Calculated properties

SbSO3F in P21/m by SevenNet-l3i5 (machine-learned potential) → E_form -1.44 eV atom⁻¹
SrMgIn2Zn2 in P-3m1 by PBEsol → ρλ product along [001] 18.97 10⁻¹⁶ Ω m²
BeRb3KP2 in R3m by LDA → volume 32.2 A^3/atom
CaMgS2 in Cmcm by LDA → volume 21.1 A^3/atom
BiAgF4 in P4/mmm by PBEsol+D4 → K_0 83 GPa
V3WZr2 in R-3m, in the Zr2WMo3 lattice by r²SCAN → electronic DOS in a window of about ±0.2 eV centered on the Fermi energy 2.033 states/eV per atom, direction-averaged Drude plasma frequency 3.655 eV, in-plane Drude plasma frequency 3.411 eV, ħω_p,c 4.100 eV, ρ × λ (directional average) 8.199 10⁻¹⁶ Ω m², ab-plane ρ × λ 9.129 10⁻¹⁶ Ω m²
Cu4YCa in F-43m by MACE-MPA-0 (machine-learned potential) → K_0 70 GPa
MgSnCu3Ag in R3m by PBEsol → volume 15.3 A^3/atom
SiSnO4 in P21/c by PBEsol → shear modulus (VRH average) 131.2 GPa, Hill Young's modulus E_H 329.6 GPa, Poisson's ratio (Hill) 0.256, isotropic aggregate V_P 8.219 km/s, polycrystalline shear wave velocity 4.706 km/s
AlNiRuTi in F-43m by r²SCAN → avg. Fermi velocity v_F 3.359 10⁵ m/s
Cu3Ag5 in P4/mmm by PET-OMat-S (machine-learned potential) → shear modulus (VRH average) 26.95 GPa, Hill Young's modulus E_H 74.19 GPa, elastic constant C11 131.7 GPa, elastic constant C12 73.72 GPa, elastic constant C13 93.99 GPa, elastic constant C33 111.9 GPa
AuNi5 in P4/mmm by HSE12s (remark: doubtful: the cell isn't fully relaxed) → electronic DOS in a window of about ±0.2 eV centered on the Fermi energy 0.309 states/eV per atom, spin polarization near the Fermi level -31.55 %, max. atomic spin moment m_s 1.245 μ_B